{"compound": "antipolar Pbca ZrO2 (001) slab in vacuum (6 cation layers)", "system": "orientation indexed to a 10.1 × 5.3 × 5.1 Å cell, clean slab, 1 substitutional Al at Zr sites with 1 interstitial H in each 53 Å² lateral cell, dopants in cation layer 1 from the surface", "method": "r2SCAN on r2SCAN+rVV10 geometries", "remark": "not checked against measurements", "solution energy (taking up corundum and H2O and giving off monoclinic ZrO2) [eV per Al]": -0.779, "change on doping in the vacuum-level step (face near the dopants minus far face) [eV]": 0.01}